1. ordered ZnSe0.5Te0.25S0.25 (Pm): PBEsol excess enthalpy over a mechanical mixture of R3m Zn2SeTe and R3m Zn2SeS 16.64 meV atom⁻¹